First-principles data

When a (001) film of Ti2NbGe6 (about 14 Å thick ({0001} on the underlying hexagonal axes), with Zr for the outermost Ti) is calculated with HSE, the work function is 3.52 eV.

When a sheet of MoVSe2Te2 (Pm) (2 layers) is calculated with HSE (remark: doubtful), the work function is 5.32 eV.

We ran TM on a (0001)-oriented surface of Rh2Pt (P-3m1, No. 164) (thickness t = 13.2 Å) and found that its work function is 5.27 eV.

When a (10-10)-cut slab of Mg5Bi (~8 Å slab cut parallel to {11-20} of the hexagonal parent structure, with Al occupying the outermost Mg sites) is calculated with HSE, the work function is 3.72 eV.

When a (100)-oriented surface of Pb2CdSSe2 (Imm2, No. 44) (thickness t = 10.3 Å) is calculated with rVV10, the work function is 4.57 eV.

When a (010)-oriented surface of La6CO5 (C2/m, No. 12) (thickness t = 5.5 Å) is calculated with GGA-PBEsol, the work function is 2.13 eV.

We ran r²SCAN on a (001)-oriented surface of Pd3Ag2Sn (P2/m, No. 10) (thickness t = 13.9 Å) and found that its work function is 4.62 eV.

When a (100)-cut slab of HfAgZn (thickness ≈ 8 Å, indices referred to the ordered cell, Cu substituted for the outermost Ag) is calculated with GGA-PBEsol, the work function is 3.92 eV.

We ran r²SCAN on a (010)-oriented surface of RuCo4Ni (Amm2, No. 38) (thickness t = 5.0 Å) (remark: doubtful) and found that its work function is 4.40 eV.

When a (10-10)-oriented surface of Li2NbF6 (P-31m, No. 162) (thickness t = 4.3 Å) is calculated with r²SCAN (remark: doubtful: a missing or small moment may come from starting with too little spin, or none), the work function is 2.71 eV.

When a (11-20)-oriented surface of ordered Hf0.5Ti0.5N (R-3m, No. 166) (thickness t = 7.7 Å) is calculated with optB88-vdW, the work function is 3.44 eV.

We ran GGA-PBEsol on a (110)-oriented surface of CaPb (P4/mmm, No. 123) (thickness t = 12.6 Å) and found that its work function is 3.27 eV.

We ran r²SCAN on a (101)-oriented surface of CoNi4Si10 (I4/m, No. 87) (thickness t = 9.1 Å) and found that its work function is 5.01 eV.

We ran r²SCAN on the (11-20) surface of Cr2C (R-3m) (5.5 Å film) and found that its work function is 4.04 eV.

We ran r²SCAN on a (100)-oriented surface of Ag4Al5 (I4/mmm, No. 139) (thickness t = 12.8 Å) and found that its work function is 4.21 eV.

We ran DFT-LDA on the (10-10) surface of Mg3RhPt2In3 (P-62m) (20.0 Å film) and found that its work function is 4.34 eV.

When a (110)-oriented surface of Cr4Al (I4/m, No. 87) (thickness t = 13.6 Å) is calculated with rMGGAC, the work function is 3.90 eV.

When a (110)-oriented surface of Ti3GaC (C2/m, No. 12) (thickness t = 5.9 Å) is calculated with HSE, the work function is 3.11 eV.

When the (110) surface of Co4Ga3Al (P4/mmm) (10.0 Å film) is calculated with HISS, the work function is 4.74 eV.

When the (10-10) surface of Nb2Cu3Al (P63/mmc) (8.5 Å film) is calculated with HSE12s (remark: doubtful), the work function is 3.73 eV.

We ran MS-B86bl on a (110)-cut slab of TiFe2Rh (ca. 8 Å thick, outermost iron exchanged for osmium) and found that its work function is 4.36 eV.

We ran GGA-PBEsol on a (101)-oriented surface of Sr2Cu (I4/mcm, No. 140) (thickness t = 12.9 Å) and found that its work function is 2.57 eV.

We ran GAM on a (0001)-oriented surface of titanium digermanide (P6222, No. 180) (thickness t = 11.3 Å) and found that its work function is 3.85 eV.

When a (001)-oriented surface of TaRh (P2/m, No. 10) (thickness t = 18.1 Å) is calculated with r²SCAN, the work function is 4.48 eV.

When a (100)-oriented surface of EuGa4 (I4/mmm, No. 139) (thickness t = 6.5 Å) is calculated with HSE, the work function is 4.08 eV.

We ran r2SCAN+SOC on a (10-11)-oriented surface of Nb7Rh6 (R-3m, No. 166) (thickness t = 4.4 Å) and found that its work function is 4.10 eV.

When the (100) surface of BaMg5Ga2 (Immm) (11.2 Å film) is calculated with HSE, the work function is 3.26 eV.

We ran GAM on a (100)-oriented surface of Ni4ZnAl (C2/m, No. 12) (thickness t = 15.3 Å) and found that its work function is 4.31 eV.

We ran WC on a (100)-oriented surface of ZrCoGe (P4/nmm, No. 129) (thickness t = 9.5 Å) and found that its work function is 3.54 eV.

When a (10-10)-oriented surface of NiZn2Al6 (P-62m, No. 189) (thickness t = 11.9 Å) is calculated with HSE, the work function is 4.46 eV.

We ran HSE on a (110)-oriented surface of Sc3RuPt2 (P4/mmm, No. 123) (thickness t = 7.0 Å) and found that its work function is 3.91 eV.

When a (001)-oriented surface of Au2Cu (I4/mmm, No. 139) (thickness t = 16.5 Å) is calculated with HSE, the work function is 4.86 eV.